Simulation summary

HSE12 predicts that TiGe (P213) has a volume of 16.0 Å³ per atom. PBEsol predicts that monoclinic Hg₄MgSe₄Te₂Zn (Cm) (at a pressure of 4 GPa) has a volume of 27.0 Å³ per atom. HSE06+D3(BJ) predicts that ZrSn2S5Se (P3m1) has a volume of 22.1 Å³ per atom. HSE06 predicts that Ca6Ni2PdIn3 (Cmmm) has a volume of 24.7 Å³ per atom.